- YbRuIrSi2 [I-4m2]: r2SCAN meta-GGA heat of formation -1.0 eV atom⁻¹
- Sr2CuAu6Si [R-3m]: r2SCAN meta-GGA heat of formation -0.5 eV atom⁻¹